Calculated properties

Compound & Space group & System & Theory & Remark & Result & experimental value \\
\hline
Sn$_{7}$SiC$_{4}$ & P3m1 & - & HSE06 & - & calculated band gap 0.00 eV & - \\
Sn$_{2}$SrSe$_{3}$ & Immm & -1.2% strain applied along the [010] axis & HSE06 & - & lattice constant a 4.335 Å; lattice constant b 6.028 Å; lattice constant c 13.04 Å; density 5.479 g/cm³; mean distance to the nearest neighbour 3.015 Å; shortest distance from Se to its first shell of neighbours 3.014 Å & - \\
wurtzite CdTe & - & [11-20], [1-100] shear strain component = +2.4% & PBEsol & - & electron effective mass 0.06 m_e & unstrained CdTe (F-43m): electron mass = 0.11 m_e (density-of-states) \\
Ca8CoNi3 & Pm & - & PET-OMat-S (machine-learned potential) & - & lowest optical phonon at the zone centre (negative if imaginary) 28.10 cm⁻¹ & - \\
MgHgTe$_{2}$ & P6$_{3}$mc & - & PBE0 & - & calculated smallest direct gap 1.657 eV & - \\
Al$_{3}$CuAs$_{2}$S$_{2}$ & P-4m2 & at the lattice parameters of CuAl$_{3}$As$_{2}$Se$_{2}$ & r²SCAN & - & bulk modulus 56 GPa & - \\
Ni$_{5}$PdIr & Imm2 & - & PET-OMat-S (machine-learned potential) & - & formation energy 0.07 eV/atom & - \\
SnCd3Se4 & I4/mmm & -3% biaxial strain in the (001) plane, other dimensions held & r²SCAN & - & density of states within about 0.2 eV of the Fermi level 0.146 states/eV per atom; energy relative to the unstrained cell 24.01 meV/atom; mean in-plane stress, positive in tension -5.534 GPa & - \\
InRh$_{2}$V$_{2}$ & I4/mmm & - & MACE-MPA-0 (machine-learned potential) & - & volume 15.1 Å³/atom & - \\
C$_{3}$H$_{6}$CrN$_{2}$O$_{6}$ & P2$_{1}$/m & under 2 GPa & r²SCAN+rVV10 & without LO-TO splitting & highest zone-center phonon 3658 cm-1 & - \\
AlW$_{6}$Mo & P4/mmm & - & EAM (force field) & - & elastic constant C44 122.3 GPa; Poisson's ratio (Hill average) 0.294; longitudinal speed of sound in a polycrystal 5.118 km/s; transverse speed of sound in a polycrystal 2.763 km/s; elastic Debye temperature 362.7 K & - \\
Ge4Si3C & R3m & +3% biaxial strain in the (11-20) plane & r²SCAN & - & lattice constant c 38.06 Å; density 4.043 g/cm³; mean distance to the nearest neighbour 2.236 Å; shortest distance from Ge to its first shell of neighbours 2.241 Å; longest distance from Ge to its first shell of neighbours 2.527 Å; strain normal to the (11-20) plane -1.379 % & - \\
PbAt$_{2}$ & R-3m & - & r²SCAN+rVV10 & - & volume 44.6 Å³/atom & - \\
Bi$_{3}$Sn$_{3}$Pd & I4mm & - & OFR2 & - & density of states within about 0.2 eV of the Fermi level 0.558 states/eV per atom & - \\
Fe$_{9}$Hf$_{2}$Sc & R-3m & - & PBEsol & - & density of states within about 0.4 eV of the Fermi level 1.054 states/eV per atom; spin polarisation near the Fermi level -6.88 %; largest spin moment on one atom 1.795 μB & - \\
Pd$_{5}$Mo$_{3}$ & Pmm2 & - & EAM (force field) & without LO-TO splitting & highest zone-center phonon 202 cm-1 & - \\
PtN$_{2}$O$_{2}$ & R-3m & - & vdW-DF-cx & - & volume 13.4 Å³/atom & - \\
Li2CdTe2 & P21/m & at 1.5 GPa & vdW-DF3-opt1 & - & electron effective mass 0.31 m_e & - \\
Nb7Co6 & R-3m & +1% uniaxial strain along [11-20] & r²SCAN & - & lattice constant a 4.958 Å; lattice constant c 25.76 Å; density 9.067 g/cm³; mean distance to the nearest neighbour 2.527 Å; shortest distance from Nb to its first shell of neighbours 2.497 Å; longest distance from Nb to its first shell of neighbours 3.162 Å & - \\
Ir$_{3}$Cr & P6$_{3}$/mmc & +2.25% uniaxial deformation along [0001], cell otherwise fixed & PBEsol & - & magnetic moment 0.15 μB/atom & - \\
Mn$_{2}$Cl$_{2}$BrI & R3m & -0.5% strain applied along the [0001] axis & rev-vdW-DF2 & - & hole mass (harmonic mean over directions) 0.670 m_e; largest spin moment on one atom 4.430 μB; energy relative to the unstrained cell 0.109 meV/atom; uniaxial stress, positive in tension -0.128 GPa & - \\
C$_{6}$H$_{4}$N$_{2}$O$_{4}$ & P2$_{1}$/c & under 1.5 GPa & HSE06+D3 & - & calculated band gap 3.38 eV & - \\
Al$_{15}$AgNi$_{2}$Mo$_{3}$ & Cm & - & HSE06 & doubtful: the cell isn't fully relaxed & density of states within about 0.4 eV of the Fermi level 0.373 states/eV per atom & - \\
NbSn4S6Se4 & P3m1 & - & rVV10 & - & volume 24.2 Å³/atom & - \\